First-principles data

InCu$_{2}$Sc$_{2}$ (P4/mbm, #127)
functional: r2SCAN meta-GGA
rigidity modulus: 50 GPa
modulus of elasticity: 126 GPa

Fe$_{15}$V$_{4}$Ti$_{4}$Si$_{9}$ (F$\bar{4}$3m, #216), double counting: fixed, bands: r2scan, kelvin: 600
functional: r²SCAN+DMFT at 600 K with a fixed double counting
resistivity change with the assumed scattering rate scaled by 0.1: 35 %
electronic contribution to the thermal conductivity of the paramagnetic phase at 600 K (DMFT): 4.7 W/m-K

corundum-type Lu$_{2}$S$_{3}$
functional: r2SCAN meta-GGA
r2SCAN high-frequency relative permittivity: 5.76

Ru2AlGe (Fm-3m), (331) surface
functional: r2SCAN meta-GGA
E$_{surf}$: 2.2 J/m^2

Nb$_{2}$O$_{5}$ (C2, #5)
functional: HSE06 hybrid DFT
κ$_{ph}$(300 K) along a from HSE06 Boltzmann transport calculations: 3.38 W/m-K
lattice thermal conductivity along the b axis at 300 K from the Boltzmann transport equation with HSE06: 4.22 W/m-K
κ$_{L}$,c (300 K, BTE, HSE06): 1.81 W/m-K
phonon MFP at 50% of cumulative κ$_{L}$ at 300 K from the HSE06 Boltzmann transport equation: 8.4 nm
mean lattice contribution to the thermal conductivity at 300 K with all elements monoisotopic (Boltzmann equation, HSE06): 3.41 W/m-K
Γ$_{4ph}$/Γ$_{total}$ of heat-carrying modes (300 K, BTE, HSE06): 24.1 %
measured: Nb2O5 (amorphous): thermal conductivity = 1.1 W/(m K) (film, 298 K, after heating to 500 C, picosecond thermoreflectance), thermal conductivity = 1 W/(m K) (film, 298 K, before heating, picosecond thermoreflectance)

Sc$_{2}$LaO$_{4}$ (Cmcm, #63)
functional: r2SCAN meta-GGA
bulk modulus B$_{0}$: 171 GPa

Mg3Ge3Se4S2 (P-3m1)
functional: HSE06+D3
net magnetic moment μ: 0.0 μB/atom

Sn$_{4}$ZnNa$_{2}$Ge (Cc, #9)
functional: r2SCAN meta-GGA
rigidity modulus: 26 GPa
modulus of elasticity: 64 GPa